Computed values

We ran EAM (force field) on Fe2CoPd [P4/mmm] and found that its C44 is 98.68 GPa.

We ran SevenNet-l3i5 (machine-learned potential) on Ge4Si [C2/m] and found that its enthalpy of formation is 0.00 eV/atom.

When Ta2Nb4O15 [Cm] is calculated with MACE-MPA-0 (machine-learned potential), the vt (polycrystal) is 2.318 km/s and the Debye temperature from elastic wave velocities is 326.9 K.

When HfTaSi4 [F222] is calculated with GGA-PBE, the volume per atom is 15.4 Å³ per atom.

We ran GGA-PBE on a (10-10)-oriented film of Sc2AlN3 (about 8 Å thick ({211} on the underlying cubic axes), with Lu for the outermost Sc) and found that its average nearest-neighbour interatomic distance is 2.034 Å, its height difference Δz between the highest and lowest atoms is 7.006 Å and its nearest-neighbour separation between a substitutional atom and the host film is 2.123 Å.

We ran BLYP on LaTaO4 [P2/c] and found that its enthalpy of formation is -3.56 eV/atom.

When the (10-10) surface plane of NaSrAs [P-62m] (13.5 Å film) is calculated with GGA-PBEsol, the average nearest-neighbour interatomic distance is 2.995 Å, the vertical distance between the film's topmost and bottommost nuclei is 12.10 Å and the minimum interatomic distance is 2.876 Å.

We ran GGA-PBEsol on a neutral Ge vacancy defect in MgGeNSb [P3m1] (36-atom cell) and found that its greatest distance moved by any host atom is 0.396 Å.

When the (1 0 0) surface plane of SnGeO4 [P-421m] (6.9 Å film) is calculated with PBE0@PBE, the CBM depth below vacuum is 5.63 eV.

We ran PET-OMat-S (machine-learned potential) on a neutral Te vacancy defect (next to 6 Ge) in ScGe2SbTe5 [P3m1] (36-atom cell, from the pure elements) (remark: doubtful: it includes the strain energy of another functional's geometry) and found that its E_form is 2.32 eV.

When the (11-20) surface plane of NaSnN [P63mc] (6.6 Å film) is calculated with HSE06@PBE, the computed bandgap energy is 1.37 eV.

We ran GGA-PBEsol on Ag3NbS4 [P-43m] and found that its calculated density is 4.337 g/cm^3, its average nearest-neighbour interatomic distance is 2.396 Å, its lattice constant a is 5.930 Å and its average distance between Ag and its 4 nearest neighbours is 2.500 Å.